Calculated properties

Q: What does r²SCAN ΔSCF give for N on As's site next to a vacancy of As in zinc-blende GaAs in F-43m (charge -1, atom: N with 4 Ga at 2.04 to 2.11 Å, part of the defect) (remark: such values missed their lab check; one k-point can split like atoms by about 0.3 eV)?
A: The core-level N 1s binding-energy shift (relative to N on As's site at charge 0) is -0.43 eV, the initial-state part of the N 1s shift (relative to N on As's site at charge 0) is -0.40 eV and the final-state (screening) part of the N 1s shift (relative to N on As's site at charge 0) is -0.03 eV.

Task: estimate the LDA on r²SCAN+rVV10 geometries result for a vacuum-separated HfO2 (100) slab containing 6 cation planes and constructed from the non-centrosymmetric orthorhombic structure (space group Pca2_1) (polar axis c, 1×2 cell, bare, doped with 1 Al for Hf and 1 interstitial H per 51 Å² cell, dopants in the middle layers) (remark: not checked against measurements; the doped film is only metastable).
Answer: solution energy (taking up corundum and H2O and giving off monoclinic HfO2) 0.460 eV per Al and magnitude of the change on doping in the vacuum-level step 0.09 eV